Computed values

When IrTaO4 in P21212 is calculated with r2SCAN, the calculated least direct gap is 1.78 eV.
We ran r2SCAN on lithium calcium aluminum fluoride (LiCAF) and found that its magnetic moment is 0.0 μB per atom.
When GeTe (germanium telluride) in R3̄m, No. 166 is calculated with r2SCAN+D4, the density is 5.76 g/cm³ and the states at Fermi level is 0.026 per eV per atom. In experiments on GeTe (R3m), the density is 6.2 g/cm³.
When B₈HNi₂Sc₂ in Amm2, No. 38 (spin-unpolarized) is calculated with r2SCAN, the volume is 8 Å³ per atom.
We ran our DFT code (LDA) on the MoC/1.8 nm HfO₂/0.7 nm SiO₂ gate stack (cap plane: 1 Al, contact plane: 2 Ir) and found that its threshold voltage is 0.404 V, its log10 of the gate leakage is -4.40 A/cm², its channel charge is 4.32 10¹²/cm², its effective work function is 4.61 eV and its work of separation is 3.63 J/m².
We ran VASP (RPBE) on Os₃Pt on the Os(0001) substrate at a temperature of 175 °C and a pressure of 1000 Pa and found that its lowest exchange energy with the second layer is 1.24 eV, its barrier of O + H is 1.43 eV, its barrier of OH + H is 0.99 eV and its log10 of the cleaning time in seconds is 3.96.
We ran VASP (PBE) on Ge with an initial P concentration of 3.2×10²⁰ cm⁻³ to a depth of 60 nm and a bulk Al concentration of 1×10¹⁷ cm⁻³ after 0.03 s of diffusion at 800 °C and found that its active dopant at the surface is 12.1 10¹⁹ cm⁻³.
When LaOs₃W₃Zr₂ in P3̄m1, No. 164 is calculated with r2SCAN, the magnetic moment is 0.0 μB per atom.
When GaMo₂O₈Rb in P3̄m1, No. 164 is calculated with r2SCAN, the magnetic moment is 0.0 μB per atom.
When CaF₈Nd₈S₉ in I4/mmm, No. 139 is calculated with r2SCAN, the mean surface energy of the equilibrium shape is 0.61 J/m², the share of the equilibrium shape on its main form of face is 47 %, the flatness of the equilibrium shape is 2.15, the elongation of the equilibrium shape is 1, the sphericity of the equilibrium shape is 0.82 and the formation energy of a 5 nm particle is -3.168 eV per atom.
We ran our DFT code (PBE) on Al on 2-plane ZnSe on Ge(110) and found that its electron barrier is 0.908 eV, its log10 of the density of mid-gap states is 13.69 per eV and cm² and its work of separation is 0.911 J/m².
We ran r2SCAN+rVV10 on ThNiSi in I41md and found that its formation energy is -0.8 eV per atom.
When HfO2: polar orthorhombic HfO2 with 1 O, 1 Zr and 1 H added, and 1 Hf removed, in charge state −2, structure 8f6918 is calculated with our DFT code (PBEsol), the energy from the start is 0.13 eV.
When BaTiO3 in Cmcm is calculated with HSE06, the calculated band gap is 3.0 eV. Experimentally, BaTiO3 (tetragonal, P4mm) has a band gap of 3.3 eV.
We ran r2SCAN on Cu₄La₃Rh₄ in Immm, No. 71 and found that its calculated band gap is 0.0 eV.
We ran r2SCAN on Eu2NF2 in P-3m1 and found that its density is 7.49 g/cm³, its energy above competing phases is 17 meV/atom, its cohesive energy is 5.08 eV/atom and its states at Fermi level is 1.23 per eV per atom.
We ran HSE06 on CuIrSn₂Ti₂ in I4̄2d, No. 122 and found that its calculated least direct gap is 0.70 eV.
When AgAlGe₂O₆ in C2/c, No. 15 is calculated with r2SCAN, the calculated band gap is 2.4 eV.
We ran r2SCAN+rVV10 on BaO₅Pb₂ in C2/c, No. 15 and found that its density is 7.83 g/cm³, its energy above competing phases is 81 meV/atom and its cohesive energy is 4.38 eV/atom.
When PbFCl-type strontium fluorobromide is calculated with r2SCAN, the electronic permittivity by r2SCAN is 3.03.
We ran HSE06 on Ga₂S₂Te in I4₁md, No. 109 and found that its calculated band gap is 3.0 eV.
When the (011̄2) surface of AsBa₂ in P3̄m1, No. 164 is calculated with PBE, the surface energy is 0.3 J/m².
When BIr₂RhSn in P4/mbm, No. 127 is calculated with r2SCAN, the formation energy is -0.2 eV per atom.
We ran r2SCAN+rVV10 on Bi₂O₂Te (bismuth oxytelluride) in I4/mmm, No. 139 and found that its density is 9.58 g/cm³, its energy above competing phases is -32 meV/atom and its cohesive energy is 3.68 eV/atom.